1. manganese iron gallium arsenide MnFeGaAs (space group P2_1): r2SCAN meta-GGA net spin moment 1.04 μB per atom
2. Ga4Se3S (space group P3m1): PBE+D3(BJ) calculated VBM–CBM gap 0.98 eV